Calculated properties

[PET-OMat-S (machine-learned potential)] AuSn₂In [No. 119]: formation energy = 0.01 eV per atom
[HSE06] Sn₃CdSSe₃ [No. 160] (remark: doubtful: it includes the strain energy of another functional's geometry): formation energy = -0.43 eV per atom
[optB88-vdW] CuInSe₂ [No. 156]: formation energy = -0.37 eV per atom [experimental value: CuInSe2 (I-42d): formation enthalpy = -0.52 eV/atom]
[LDA] In₅P₂As₃ [No. 8] (remark: doubtful: it includes the strain energy of another functional's geometry): formation energy = -0.21 eV per atom
[SevenNet-0 (machine-learned potential)] NbRe4 [I4/mmm]: formation energy = -0.07 eV per atom
[PET-OMAD-S (machine-learned potential)] Cd₃Pt₄Ag [No. 139]: formation energy = -0.24 eV per atom
[r²SCAN+rVV10] Ag2ScInS4 [I-4]: formation energy = -0.97 eV per atom
[HSE06] Y2NiZnC [P4/mmm]: formation energy = -0.33 eV per atom
[HSE06] TiPSe [No. 71]: formation energy = -1.07 eV per atom
[HSE06] Ca₄NiPt₃Ga₂ [No. 8]: formation energy = -0.86 eV per atom
[HSE06] TaNb₂ [No. 227]: formation energy = 0.06 eV per atom
[PBEsol] Zr₂Ta₂SiGe [No. 74]: formation energy = -0.72 eV per atom